Calculated properties

single Ag atom adsorbed at the B step edge (triangular microfacet) of Pt(111) by transition-state theory on r2SCAN+rVV10 with PBEsol's prefactor (remark: this method missed its lab check on barriers; the slab's magnetism may be an artefact) => single-path rate of adatom descent at the step via the hopping mechanism at 25 °C 300000 s⁻¹, single-path rate of adatom descent at the step via the hopping mechanism at 100 °C 6.8e+06 s⁻¹, single-path rate of adatom descent at the step via the hopping mechanism at 250 °C 2.4e+08 s⁻¹, single-path rate of adatom descent at the step via the hopping mechanism at 400 °C 1.7e+09 s⁻¹